Simulation summary

low-density amorphous InGaZnO4 (4.75 g/cm³), In atom (with a share of the trapped electrons; neighbours O at 2.09, 2.15 and 2.18 Å; nearest metal Zn at 2.79 Å; 1.62 Å from the defect) at an O vacancy (charge 0; the missing O was bonded to 1 In, 1 Ga and 1 Zn; nearest metals In at 1.6 Å, Ga at 1.7 Å, Zn at 1.8 Å, In at 3.7 Å and Zn at 4.0 Å) / r2SCAN (remark: such values missed their lab check, which had only other elements; a learned potential made the glass; the sign means little, as η is near 1) / quadrupole coupling C_Q of ¹¹⁵In: -353 MHz / field-gradient asymmetry η: 0.99
amorphous In2O3, In atom (bonded to 6 O; to 5 O without the defect; 3.70 Å from the defect) at an O vacancy holding two H (charge +2; as one H on metal and a hydroxyl; the missing O was bonded to 4 In; nearest metals In at 1.9 Å, In at 2.2 Å, In at 2.3 Å, In at 2.5 Å and In at 3.7 Å) / HSE06 on r²SCAN geometries (remark: such values missed their lab check, which had only other elements; a learned potential made the glass) / quadrupole coupling C_Q of ¹¹⁵In: -336 MHz